First-principles data

At the PBEsol + SOC + Landauer transport level, the Σ31 (7-32)[11-2] symmetric tilt grain boundary in bcc W (remark: the same calculation in r2SCAN missed its lab check) shows a resistance-area product of 1.58 fΩ m², a mean electron reflectivity of 55.6 % and a Landauer–Büttiker conductance per unit area of 0.3525 ×10¹⁵ S/m².
According to LAK + Landauer transport, the Σ55 (756)[11-2] symmetric tilt grain boundary in bcc Ta (remark: the same calculation in r2SCAN missed its lab check) has a resistance-area product of 0.661 fΩ m², a mean electron reflectivity of 51.9 % and a Landauer–Büttiker conductance per unit area of 0.7857 ×10¹⁵ S/m².